[HSE06 on r2SCAN geometries] am-InGaZnO₄, O atom (bonded to 2 Ga and 1 Zn; 2.87 Å from the defect) at an O vacancy holding one H (charge -1; as H on metal; the missing O was bonded to 1 In, 1 Ga and 2 Zn; nearest metals Ga at 2.0 Å, In at 2.1 Å, Zn at 2.3 Å, Zn at 2.4 Å and In at 3.6 Å) (remark: such values missed their lab check; a learned potential made the glass; it may ionize in a larger cell; metals trap two of the electrons, and in HSE06 such forms are almost never as stable as charge +1; the sign means little, as η is near 1): ¹⁷O quadrupolar coupling constant C_Q = -3.99 MHz